Calculated properties

| Crystal | Space group | Theory | Result | experiment |
|---|---|---|---|---|
| orthorhombic Ba₄P₂O | Cmce, No. 64 | a learned potential, harmonic, on a structure that the potential relaxed and DFT didn't | lowest optical phonon at Γ (negative if imaginary) by a learned potential -14 cm⁻¹; highest phonon at Γ without the LO shift by a learned potential 404 cm⁻¹; lowest phonon among the waves that double the cell (negative if imaginary) by a learned potential -18 cm⁻¹; most imaginary phonon (negative, or 0 if there is none) by a learned potential -18 cm⁻¹; top of the phonon spectrum by a learned potential 405 cm⁻¹ | - |
| GdVO4 | I41/amd | r2SCAN | density 5.48 g/cm³; energy above competing phases -215 meV/atom; cohesive energy 6.58 eV/atom | density = 5.48 g/cm³ (zircon, single crystal) |
| monoclinic TlSeS | C2, No. 5 | r²SCAN+rVV10 | shear modulus 10 GPa; Young's modulus 27 GPa | - |
| rhombohedral Zr₂CN | R3̄m, No. 166 | r2SCAN | density 6.88 g/cm³; energy above competing phases 7 meV/atom; cohesive energy 7.46 eV/atom; states at Fermi level 0.25 per eV per atom | - |
| orthorhombic InAlN₂ | Pna2₁, No. 33 | r2SCAN | density 5.55 g/cm³; energy above competing phases 14 meV/atom; cohesive energy 4.74 eV/atom | - |
| tetragonal LaYMn₄Si₄(1 0 2) | P4/mmm, No. 123 | r2SCAN | work function 3.56 eV | - |
| monoclinic Na₂GeS₃ | P2₁/c, No. 14 | r²SCAN+rVV10 | shear modulus 13 GPa; Young's modulus 33 GPa | - |
| monoclinic Hf₄CuSi₄(1 1 4) | C2/m, No. 12 | r2SCAN | work function 4.34 eV | - |